Computed values

SevenNet-l3i5 (machine-learned potential) run on Au2Al (space group P6_3/mmc) finished: V/N = 17 Å3/atom